{"formula": "Mo3Sb7", "sg": "Im-3m, #229", "case": "As_Sb center (4-fold site), with 7.14% arsenic", "xc": "WC", "remark": "doubtful", "density of states within about 0.4 eV of the Fermi energy [states/eV per atom]": 0.723}
{"formula": "BaSr5GaBiO2", "sg": "P4/mmm, #123", "xc": "PBE", "density of states within about 0.4 eV of the Fermi energy [states/eV per atom]": 0.263}
{"formula": "Cu3Au-type Ni3In", "case": "neutral V_Ni center, 32-atom simulation cell", "xc": "PBE", "density of states within about 0.4 eV of the Fermi energy [states/eV per atom]": 1.022, "near-EF spin polarization [%]": -31.21, "net spin magnetisation per cell [μ_B]": 5.157, "largest local spin magnetic moment μ_spin [μ_B]": 0.329}
{"formula": "SnSi2Ge3", "sg": "P3m1, #156", "case": "Ga_Sn center, substitution level 1/4", "xc": "LDA", "density of states within about 0.4 eV of the Fermi energy [states/eV per atom]": 0.113}
{"formula": "ordered NbAs0.75P0.25", "sg": "Cm, #8", "case": "Se_P center, substitution level 1/6", "xc": "rev-vdW-DF2", "density of states within about 0.4 eV of the Fermi energy [states/eV per atom]": 0.296}
{"formula": "NbTi3Si4", "sg": "Pmmm, #47", "case": "(001) biaxial strain ε∥ = +1%, ordered-cell indexing", "xc": "PBE", "density of states within about 0.4 eV of the Fermi energy [states/eV per atom]": 0.604}
{"formula": "ordered HfTe1.5S1.5", "case": "neutral V_Te center (next to 1 S) in a sheet, 32-atom simulation cell", "xc": "r²SCAN", "density of states within about 0.4 eV of the Fermi energy [states/eV per atom]": 0.156}
{"formula": "LiInOTe", "sg": "Pmm2, #25", "case": "Ga_In center, substitution level 1/8", "xc": "LDA", "density of states within about 0.4 eV of the Fermi energy [states/eV per atom]": 0.211}
{"formula": "ordered Hf2.5Zr1.5CN3", "sg": "Pm, #6", "xc": "revTPSS", "density of states within about 0.4 eV of the Fermi energy [states/eV per atom]": 0.269}
{"formula": "RbTl2Bi", "sg": "I4/mmm, #139", "case": "neutral V_Tl center, -0.8% biaxial strain in the (001) plane, 32-atom supercell", "xc": "PBE", "density of states within about 0.4 eV of the Fermi energy [states/eV per atom]": 0.288}
{"formula": "NaAgSc2Se4", "sg": "P4/mmm, #123", "xc": "PBE", "density of states within about 0.4 eV of the Fermi energy [states/eV per atom]": 0.247}
{"formula": "bcc Fe", "sg": "Im-3m, #229", "case": "Hf_Fe center, with 3.12% hafnium", "xc": "PBE", "density of states within about 0.4 eV of the Fermi energy [states/eV per atom]": 0.910, "near-EF spin polarization [%]": 21.97, "net spin magnetisation per cell [μ_B]": 67.23, "largest local spin magnetic moment μ_spin [μ_B]": 2.330}
{"formula": "Ge5Si2C", "sg": "P3m1", "case": "neutral C-on-Si antisite (site 1 of 2), 32-atom cell", "xc": "PBEsol", "density of states within about 0.4 eV of the Fermi energy [states/eV per atom]": 0.132}
{"formula": "Au2InGa2", "sg": "P6_3/mmc, #194", "case": "neutral V_Au center, 30-atom simulation cell", "xc": "r2SCAN+D4", "density of states within about 0.4 eV of the Fermi energy [states/eV per atom]": 0.343}
{"formula": "Y2Zn17", "sg": "R-3m", "case": "Ni substituting for Zn (14-fold site), 5.88% Ni", "xc": "r²SCAN", "density of states within about 0.4 eV of the Fermi energy [states/eV per atom]": 0.340}
{"formula": "ordered Ge0.25Si0.75", "sg": "C2, #5", "case": "Sb_Ge center, with 25% antimony", "xc": "PBEsol", "density of states within about 0.4 eV of the Fermi energy [states/eV per atom]": 0.257}